Calculations on a Zn atom (bonded to 4 O; 3.32 Å from the defect) at interstitial H (charge +1; as a hydroxyl; nearest metals Zn at 2.4 Å, Zn at 2.5 Å, Zn at 2.7 Å, In at 2.8 Å and Zn at 3.0 Å) in amorphous In-Zn oxide (In:Zn = 1:3) with LAK on r2SCAN geometries (remark: such values missed their lab check; a learned potential made the glass) yield a quadrupole coupling C_Q of ⁶⁷Zn of -11.8 MHz. With r2SCAN+rVV10, we obtain for the band of the antisymmetric C-H stretch of CH3 bonded to N (2 modes per cell) at the reacting site before the step NMe2* → MeN=CH2* + H* (earlier: NMe2 is adsorbed alone) on bare Ru(0001) surface (cell area 1.0 nm²) (remark: such values missed their lab check in r2SCAN+rVV10) a harmonic wavenumber (intensity-weighted mean) of 3036 cm-1, an anharmonic wavenumber (Morse estimate) of 2871 cm-1 and a harmonic wavenumber with D in place of H of 2251 cm-1. With r2SCAN ΔSCF, we obtain for a Hf atom (bonded to 5 O at 2.02 to 2.21 Å, 1 H at 2.14 Å and 1 N at 2.42 Å; bonded to the added H; 2.5 Å into the amorphous HfO2 from the electrode's outer plane) at interstitial H (1.6 Å into the amorphous HfO2 from the electrode's outer plane) in a stack of amorphous HfO2 between TiN(001) electrodes (remark: atoms' shifts narrowly missed their lab check; one small model of the interface; the stack has a lower, rebuilt form; includes a wider rearrangement of the stack; atoms move off their sites; without the defect, a final state screened by an electron from the metal, up to 1 eV under the poorly screened one; a final state screened by an electron from the metal, up to 1 eV under the poorly screened one; the frozen core made Hf's shifts 21% too large in test molecules) a core-level Hf 4f binding-energy shift (relative to the same atom without the defect) of 0.87 eV. With PBEsol on rescaled r2SCAN geometries, we obtain for C trapped at a vacancy of Ir in IrO2 (P42/mnm) (C next to 3 O, including the vacancy's formation, C taken from CH4 with release of H2, removed Ir referred to the pure element) (remark: not checked against measurements) a solution energy (without zero-point energy) of 3.70 eV and a solution energy (with zero-point energy from r2SCAN) of 3.23 eV. With HSE, we obtain for a Ga–vacancy defect pair (Ga_Al–Vac_Al) in theta-aluminum(III) oxide (charge -2, spin 1/2, on the Al site with 4 O at a mean 1.77 Å and the Al site with 4 O at a mean 1.77 Å, about C1 symmetry, nucleus: Al with 6 O at 1.81 to 2.09 Å, part of the defect, 6.33 Å from the atom with the most spin) a quadrupole coupling eQVzz/h of ²⁷Al of -11.4 MHz, a field-gradient asymmetry η of 0.56 and a net spin on the atom (in its Voronoi cell) of 0.000 electrons. Calculations on an S atom (in a molecule with no bond to the surface; bonded to 3 O and C; accepting an H bond from O) of intact adsorbed MeSO3H on Si(100)-(2×1) slab with one OH at the same end of every dimer in a row and one H at the opposite end (adsorbed at a surface density of 0.85 × 10¹⁴ per cm²) with r2SCAN+rVV10 (remark: the surface is metastable, as it has a lower form; at best metastable, as a reacted form is lower) yield a shortest bond length S-O of 1.44 Å, a longest bond length S-O of 1.54 Å, a bond length S-C of 1.76 Å, a hydrogen-bond length from H to its acceptor (accepted from O) of 2.55 Å and a height above the adsorbate-free surface's top heavy atom of 1.9 Å. With transition-state theory with Eckart tunneling on PW6B95-D3(BJ)//ωB97X-D3(BJ), we obtain for the gas-phase ligand-exchange reaction GaHF2 + SiH4 → GaH2F + SiH3F (remark: not checked against measurements) a log10 of the rate constant in cm³ molecule⁻¹ s⁻¹ (100 °C, high-pressure limit) of -16.0, a log10 of the rate constant in cm³ molecule⁻¹ s⁻¹ (200 °C, high-pressure limit) of -15.3, a log10 of the rate constant in cm³ molecule⁻¹ s⁻¹ (300 °C, high-pressure limit) of -14.9 and a log10 of the rate constant in cm³ molecule⁻¹ s⁻¹ (400 °C, high-pressure limit) of -14.5. With PBEsol on HSE06 geometries, we obtain for a Tc-for-Zr substitution in monoclinic zirconium(IV) oxide (P21/c) (charge -1, spin 1, about C1 symmetry, nucleus: Zr with 7 O at 2.06 to 2.28 Å, 3.34 Å from the atom with the most spin) (remark: hardly checked against measurements for such a metal; the isotropic part lacks core polarization) an axial ⁹¹Zr hyperfine coupling b (A∥ = a + 2b) of -0.60 MHz. With HSE, we obtain for a Lu–W defect pair (Lu_Hf–W_Hf) in monoclinic hafnium(IV) oxide (P21/c) (charge 0, spin 1/2, about C1 symmetry, nucleus: Hf with 7 O at 2.04 to 2.23 Å, 3.41 Å from the atom with the most spin) (remark: hardly checked against measurements for such a metal; the isotropic part lacks core polarization) a principal ¹⁷⁷Hf hyperfine value (smallest in size) of 25.0 MHz, a principal ¹⁷⁷Hf hyperfine value (middle in size) of 25.8 MHz and a principal ¹⁷⁷Hf hyperfine value (largest in size) of 28.3 MHz. Calculations on a Ga atom (with a share of the trapped electrons; neighbours O at 2.11, 2.17 and 2.18 Å; nearest metal Ga at 3.08 Å; 3.15 Å from the defect) at interstitial H (charge -1; as a hydroxyl; nearest metals Ga at 2.5 Å, Ga at 2.6 Å, Ga at 2.9 Å, Ga at 3.2 Å and Ga at 3.2 Å) in a-Ga2O3 with LAK ΔSCF on r2SCAN geometries (remark: not checked against measurements; a learned potential made the glass; it may ionize in a larger cell; metals trap two of the electrons; without the cell's charged background, about 0.2 eV higher per unit of positive charge) yield a core-level Ga 2p binding-energy shift (relative to its element's mean in the defect-free film) of -1.67 eV. Calculations on the ligand transfer F* + Ga(CH3)3 → CH3* + GaF(CH3)2, which hands CH3 to the added Al atom (originally bonded to 5 F) on defective α-AlF3(01-12) surface with one AlF3 added as an ad-unit (1.92 nm² surface cell) with r2SCAN+rVV10 (remark: the saddle covers only part of the step) yield a C-Al distance at the transition state (a bond that the reaction forms) of 2.44 Å, a Ga-F distance at the transition state (a bond that the reaction forms) of 2.07 Å, a Ga-C distance at the transition state (a bond that the reaction breaks) of 2.08 Å, a F-Al distance at the transition state (a bond that the reaction breaks) of 1.72 Å and a lower bound on the transition state's imaginary frequency of 83 cm-1. Calculations on nickel monosilicide (Pnma) (MnP prototype, b < a < c setting, uniaxial deformation normal to the (001) plane, in-plane lattice fixed) with r²SCAN (remark: the structure may change to another form before the highest stress; past the first instability in r2SCAN) yield a strain energy (at 30% tensile strain) of 416.4 meV/atom, a strain energy (at 33% tensile strain) of 482.3 meV/atom, a strain energy (at 34.5% tensile strain) of 514.8 meV/atom and a strain energy (at 36% tensile strain) of 536.6 meV/atom. With r2SCAN on HSE06 geometries, we obtain for a Ca-for-Sn substitution in tetragonal rutile tin(IV) oxide (Q = 0, S = 1, pseudo-C2v symmetry) a net spin on all the Ca atoms of -0.01 electrons, a net spin on all the O atoms of 2.05 electrons and a net spin on all the Sn atoms of -0.04 electrons. With GGA-PBEsol, we obtain for the band of the antisymmetric deformation of CH3 bonded to Ga and Mo (the lower in wavenumber of 2 such; one mode per cell) at the reacting site after the step GaMe3 → GaMe2* + Me* on bare Mo(110) (1.1 nm² cell) (remark: such values missed their lab check in r2SCAN+rVV10; the product may have lower forms) a harmonic wavenumber of 1258 cm-1. With r2SCAN+rVV10, we obtain for the reaction Sn-O + H2O → Sn-OH + H-O of one molecule with one Sn-O bond in ZnSnO3 (amorphous) (one reaction site selected for a low transition state, bond length 2.02 Å, 5 O on the attacked Sn, 1 Zn and 2 Sn on the leaving O, angles to that bond at O of 117° and 141°) (remark: this method missed its lab check on reaction energies; a learned potential made the glass; other bonds change too; the search is unsure in glasses with a metal; the energy may include a settling of the glass) a free energy of reaction (each gas at 1 bar, 25 °C) of 0.52 eV, a free energy of reaction (each gas at 1 bar, 400 °C) of 1.17 eV and a free energy of reaction (each gas at 1 bar, 900 °C) of 2.02 eV. Calculations on an O atom (of a hydroxyl; neighbours Ga at 2.03 Å (which has 3 O), Ga at 2.05 Å (5 O), Ga at 2.18 Å (5 O); H at 0.987 Å; 0.99 Å from the defect) at interstitial H (charge -1; as a hydroxyl; nearest metals Ga at 2.5 Å, Ga at 2.5 Å, Ga at 2.6 Å, Ga at 2.6 Å and Ga at 3.0 Å) in amorphous ternary oxide containing indium and gallium in a mole ratio of 1 to 5 with HSE06 ΔSCF on r2SCAN geometries (remark: a learned potential made the glass; metals trap two of the electrons, and in HSE06 such forms are almost never as stable as charge +1; without the cell's charged background, about 0.2 eV higher per unit of positive charge) yield a core-level O 1s binding-energy shift (relative to its element's mean in the defect-free film) of 1.33 eV.